{"compound": "gas-phase reaction Zr(N(CH3)2)3Cp → Zr(N(CH3)2)2(CH3N)Cp + CH3", "method": "a collision-limit estimate on ωB97M(2)//PBE0-D3(BJ) with Lindemann falloff", "remark": "not checked against measurements", "log10 of an upper bound on the rate constant in s⁻¹ (300 °C, in 100 Pa of N2)": -11.8}
{"compound": "the gas-phase reaction Ni(Me-amd)2 → Ni(Me-amd) + Me-amd", "system": "Me-amd: N,N'-dimethylacetamidinate", "method": "a collision-limit estimate on CCSD(T)//PBE0-D3(BJ) with Lindemann falloff", "remark": "not checked against measurements; the program warned about an electronic state", "log10 of an upper bound on the rate constant in s⁻¹ (300 °C, in 100 Pa of N2)": -16.1}